Simulation summary

When a Ga-site vacancy with H added, near the interface of SiO2 on the polar faces of GaN (3.3 Å deep in GaN, interface 1, Ga-face (0001) GaN/SiO2) is calculated with TASK (remark: one site in one model; the same calculation in HSE06 missed its lab check), the Fermi level position above the GaN VBM where the stable charge state changes between 0 and -1 is 0.47 eV and the Fermi level position above the GaN VBM where the stable charge state changes between -1 and -2 is 0.78 eV.